Simulation summary

Compound  Symmetry  System  Theory  Remark  Result
slab model of the orthorhombic Pca21 ZrO2 (011) surface (free-standing, 10 cation layers)  -  c as the polar axis, unpassivated  one-shot HSE06 on r²SCAN+rVV10 orbitals and geometries  not checked against measurements  energy of the crystal that it was cut from relative to the bulk monoclinic (P21/c) phase 62.4 meV per cation
CH3CHI(ads) on Ru(0001) with an initial acetylacetonate coverage of 2.5 per nm²  -  1.59 nm² cell, acac: acetylacetonate  optB88-vdW//rev-vdW-DF2  the same calculation in rev-vdW-DF2 missed its lab check on clean surfaces  formation energy (against CH4(g), HI(g) and H2(g)) 1.09 eV
interstitial hydrogen in amorphous indium gallium zinc oxide (In:Ga:Zn = 3:1:2)  -  realization no. 7 of the 168-atom cell  r²SCAN + transition-state theory  a learned potential made the glass; the activation energy is too high, to judge by measurements  log10 of the defect's diffusivity in cm²/s (charge +1, at 100 °C) -17.6; log10 of the defect's diffusivity in cm²/s (charge +1, at 200 °C) -14.0; log10 of the defect's diffusivity in cm²/s (charge +1, at 300 °C) -11.7; log10 of the defect's diffusivity in cm²/s (charge +1, at 400 °C) -10.0
α-quartz SiO2(10-10) with 7.6 vicinal silanols per nm²  -  In atom (in C2H6In; bonded to 2 C, and to 2 O of the surface) of the adsorbed product of the step O-H* + InMe3 → O-InMe2* + CH4, coverage 0.76 per nm²  r²SCAN ΔSCF on r²SCAN+rVV10 geometries  not checked against measurements; the product may have lower forms  core-level In 3d5/2 binding-energy shift (relative to In bonded to 3 C in gaseous InMe3) 0.11 eV; initial-state part of the In 3d5/2 shift (relative to In bonded to 3 C in gaseous InMe3) 0.76 eV; final-state (screening) part of the In 3d5/2 shift (relative to In bonded to 3 C in gaseous InMe3) -0.65 eV
aluminum phosphide  F-43m  Si on P's site at the Al core of the 30° Shockley partial, Burgers vector 1/6⟨112⟩, line along ⟨110⟩, glide plane (111), core structure: glide set, with its core atoms paired along the line, one defect per 15.5 Å of line  HSE06 on r²SCAN geometries  the same calculation in r2SCAN missed its lab check in Si; includes the potential of a charged line, which depends on the cell  binding energy to the dislocation (positive if they attract, Fermi level 55% of the way up the gap, charge +1 at the core and -1 in the bulk) 0.96 eV; binding energy to the dislocation (positive if they attract, charge +1) 2.59 eV; binding energy to the dislocation (positive if they attract, charge -1) 0.18 eV
sapphire (alumina)  -  Zr–Mg defect pair (Zr_Al–Mg_Al), -1 charge state, S = 1/2, symmetry close to C1  r²SCAN on HSE06 geometries  -  net spin on all the Al atoms 0.03 electrons; net spin on all the Mg atoms 0.00 electrons; net spin on all the O atoms 0.27 electrons; net spin on all the Zr atoms 0.70 electrons
a-In-Ga-O (cation ratio In:Ga = 2:1)  -  O atom (bonded to 1 In and 2 Ga; 1.99 Å from the defect) at interstitial H (charge +1; as a hydroxyl; nearest metals In at 2.6 Å, In at 2.8 Å, In at 2.8 Å, Ga at 3.3 Å and In at 3.6 Å)  r2SCAN  not checked against measurements; a learned potential made the glass; without the cell's charged background, about 0.2 eV higher per unit of positive charge; with the core hole its sign may differ  initial-state O 1s binding-energy shift (relative to its element's mean in the defect-free film) -0.34 eV; initial-state O 1s binding-energy shift (relative to the same atom without the defect) -0.07 eV
V_O near the SiO2/Al0.25Ga0.75N interface on the polar faces of Al0.25Ga0.75N  -  a-SiO2, 1.4 Å from interface 1 on metal-polar Al0.25Ga0.75N(0001), 1 Ga + 2 Si nearest neighbours  HISS  one site in one model; includes a wider rearrangement of the stack; not converged with the cell's size; the same calculation in HSE06 missed its lab check  transition level above valence band of Al0.25Ga0.75N (+2/0) 3.32 eV; transition level above valence band of Al0.25Ga0.75N (0/-2) 3.90 eV